Formula & System & Theory & Remark & Log10 of the prefactor in s⁻¹ (including the zero-point term, 900 °C) \\
\hline
hydrogenated amorphous silicon-carbon alloy (a-SiC:H) with 42 at.% H (model composition Si40C44H60) & reaction Si-Si + HF → Si-F + H-Si of one molecule with one Si-Si bond, one 2.47 Å bond screened for low saddle-point energy, nearest neighbours 3 C plus 1 Si for the attacked Si and 3 C plus 1 Si for the leaving Si, whose remaining bonds lie 101°, 110° and 119° from this one & transition-state theory on r²SCAN+rVV10 & not checked against measurements; the glass is a bond-switching model; other bonds change too; no tunnelling or back reaction & 13.5 \\